Calculated properties

| compound | symmetry | functional | energy relative to the composition-weighted average of In2S2Se and Al2S2Se in their I41md forms [meV/atom] |
|---|---|---|---|
| monoclinic In3AlS4Se2 | Cm | optB88-vdW | -3.321 |